| compound | space group | theory | result |
|---|---|---|---|
| tetragonal ordered Hf$_{0.5}$Ti$_{1.5}$Rh | P4mm | DFT-r2SCAN | average Bader charge of Hf 0.54 e; average Bader charge of Ti 0.93 e; average Bader charge of Rh -1.60 e |
| rhombohedral K$_3$NaOsO$_6$ | R$\bar{3}$c | DFT-r2SCAN | average Bader charge of K 0.86 e; average Bader charge of Na 0.88 e; average Bader charge of Os 2.94 e; average Bader charge of O -1.07 e |
| monoclinic Ac$_5$As$_2$O$_{10}$Cl | C2/m | DFT-r2SCAN | average Bader charge of Ac 2.29 e; average Bader charge of As 1.69 e; average Bader charge of O -1.40 e; average Bader charge of Cl -0.84 e |
| triclinic Ti$_2$Ta$_3$W | P$\bar{1}$ | DFT-r2SCAN | average Bader charge of Ti 1.08 e; average Bader charge of Ta -0.25 e; average Bader charge of W -1.41 e |
| tetragonal SmNiSb$_2$ | P4/nmm | DFT-r2SCAN | average Bader charge of Sm 1.55 e; average Bader charge of Ni -0.35 e; average Bader charge of Sb -0.60 e |
| orthorhombic LiHg$_2$I | Cmcm | r²SCAN+rVV10 | average Bader charge of Li 0.91 e; average Bader charge of Hg -0.01 e; average Bader charge of I -0.89 e |
| Rb2LiNbCl6 | C2/m | r²SCAN+rVV10 | average Bader charge of Rb 0.88 e; average Bader charge of Li 0.91 e; average Bader charge of Nb 1.86 e; average Bader charge of Cl -0.76 e |
| tetragonal YNi$_2$Zn$_4$ | P4$_2$/mnm | DFT-r2SCAN | average Bader charge of Y 1.69 e; average Bader charge of Ni -0.73 e; average Bader charge of Zn -0.06 e |
| tetragonal ZrIrAl$_5$ | P4/mmm | DFT-r2SCAN | average Bader charge of Zr 0.99 e; average Bader charge of Ir -5.11 e; average Bader charge of Al 0.82 e |
| hexagonal Y$_3$MgAlS$_7$ | P6$_3$ | DFT-r2SCAN | average Bader charge of Y 2.07 e; average Bader charge of Mg 1.69 e; average Bader charge of Al 2.36 e; average Bader charge of S -1.46 e |
| BaCuF4 | I4/mcm | r²SCAN+U | average Bader charge of Ba 1.74 e; average Bader charge of Cu 1.39 e; average Bader charge of F -0.78 e |
| LaMg2Al9 | R-3m | DFT-r2SCAN | average Bader charge of La 1.19 e; average Bader charge of Mg 1.52 e; average Bader charge of Al -0.47 e |
| monoclinic Ba$_4$GdPd$_3$O$_{12}$ | C2/m | DFT-r2SCAN | average Bader charge of Ba 1.62 e; average Bader charge of Gd 2.11 e; average Bader charge of Pd 1.48 e; average Bader charge of O -1.08 e |
| V2O3F | Amm2 | r²SCAN+U | average Bader charge of V 2.11 e; average Bader charge of O -1.15 e; average Bader charge of F -0.77 e |
| tetragonal Li$_4$Ag$_4$Al | I4/mmm | DFT-r2SCAN | average Bader charge of Li 0.85 e; average Bader charge of Ag -0.86 e; average Bader charge of Al 0.05 e |
| trigonal Ag$_7$Al$_2$ | P$\bar{3}$m1 | DFT-r2SCAN | average Bader charge of Ag -0.31 e; average Bader charge of Al 1.07 e |